[GGA-PBEsol] NaSrHfNbO6 (F-43m), +3% biaxial strain in the (001) plane, other dimensions held: average electron effective mass = 0.51 m0
[LDA] D019 Mn3Ga (No. 194): net magnetization = 2.04 Bohr magnetons per atom; vs expt.: saturation moment per atom = 0.015 μB (Ni3Sn type (D0_19), 0 K, from saturation magnetization)
[r2SCAN+D3(BJ)] ordered HgSe0.75S0.25 (No. 9) (remark: doubtful): hole eff. mass (directional harmonic avg.) = 0.776 m0
[WC] KGaTe2 (No. 66): calculated Eg = 0.93 eV
[PET-OMAD-S (machine-learned potential)] Y2Cu4Pb5 (No. 139): lowest optical phonon frequency at Γ (imaginary shown as negative) = -41.49 1/cm
[OFR2] Ti5Al2C2N (R-3m) (remark: doubtful: it includes the strain energy of another functional's geometry): enthalpy of formation = -1.06 eV atom⁻¹
[MS1] ZrNb5C4 (No. 156): enthalpy of formation = -0.40 eV atom⁻¹
[optB86b-vdW] Pd7Sn3 (C2/m): calculated Eg = 0.00 eV
[HSE06+D3(BJ)] C14H8Se2 (P21/c), -1% biaxial strain in the (100) plane: calculated Eg^dir = 3.101 eV, hole eff. mass (directional harmonic avg.) = 3.462 m0
[r²SCAN] Zr12AlGaO2 (R-3), +1% biaxial strain in the (0001) plane: mean atomic volume = 20.0 A^3/atom
[BEEF-vdW] Ta3MoC4 (No. 166): enthalpy of formation = -0.44 eV atom⁻¹
[r2SCAN+D3(BJ)] YAuSTe (No. 166) (remark: doubtful: two programs disagree under rev-vdW-DF2): lattice parameter c = 36.35 Å